RPA@r²SCAN run on hafnium titanium selenide HfTiSe₄ in P2/m finished: energy of mixing ΔE_mix (reference states: HfSe₂ and TiSe₂, both in space group P3̄m1) = 23.34 meV per atom